Calculated properties

DFT (PBEsol) predicts that Zr2B2N in R-3m, rhombohedral has an average volume per atom of 11 Å³/atom.

r2SCAN+rVV10 gives In2HgSe2Br3 in P-1, triclinic an average volume per atom of 32 Å³/atom.